First-principles data

Fe2CoSi [Immm] was studied in r²SCAN, where its g(E_F) equals 0.42 per eV per atom.
Within r2SCAN+rVV10, Rb2U2SnTe6 [C2/m] is found to have an enthalpy of formation of -0.98 eV/atom.
Y2CuAs2 [P6_3/mmc] was studied in r²SCAN, where its interband imaginary permittivity ε″ at 3 eV equals 8.4 and its interband imaginary permittivity ε″ at 5 eV equals 8.1.
Within r²SCAN, half-Heusler YAuPb is found to have a R(450 nm) of 53 %, a R(550 nm) of 57 %, a R(633 nm) of 57 % and a R(650 nm) of 57 %.